First-principles data

At the r2SCAN level, a small electron polaron in ordered Ga0.2Al0.8P (space group Imm2) (remark: no self-trapped carrier was found) shows a trapping energy of 0.00 eV.